Calculations on Sc<sub>2</sub>ZnAl<sub>3</sub> (space group R-3m, no. 166) with HSE06 yield a lowest optical phonon at the zone centre (negative if imaginary) of 121.4 cm⁻¹.
With HSE06, we obtain for LiAgZnIn (space group F-43m) an elastic constant C44 of 49.74 GPa and a Poisson's ratio (Hill average) of 0.354.
With PET-OMAD-S (machine-learned potential), we obtain for WB4 (space group P63/mmc) an elastic constant C44 of 152.4 GPa, a Poisson's ratio (Hill average) of 0.228, a longitudinal speed of sound in a polycrystal of 7.439 km/s, a transverse speed of sound in a polycrystal of 4.417 km/s and an elastic Debye temperature of 722.6 K.
With HSE06, we obtain for Al<sub>4</sub>NPSb<sub>2</sub> (space group Pm, no. 6) (on the lattice of Al4NPAs2) a theoretical band gap of 0.00 eV.